a shorted capacitor of polar (Pca21) Hf0.5Zr0.5O2 (001) between Mo(110) electrodes, 8 cation planes thick, ordered alloy, bcc Mo strained to fit the film, abrupt single-domain model, polarization counted from cubic fluorite, with 1/2 N added for each outermost cation at its top interface
functional: LDA on r²SCAN+rVV10 geometries
remark: not checked against measurements
ΦBn(P↑) − ΦBn(P↓), averaged over both interfaces: 0.11 eV
energy difference between polarization states (up minus down): -0.19 J m⁻²

a shorted capacitor of wurtzite Al0.67Sc0.33N (0001) between Pt(111) electrodes, 8 cation planes thick, ordered alloy with zigzag chains of the rarer cation, fcc Pt strained to fit the film, abrupt single-domain model, with 1/3 N removed and 1/3 O added for each outermost cation at its top interface
functional: RPBE on r²SCAN+rVV10 geometries
remark: not checked against measurements
ΦBn(P↑) − ΦBn(P↓), averaged over both interfaces: -0.45 eV
energy difference between polarization states (up minus down): 0.10 J m⁻²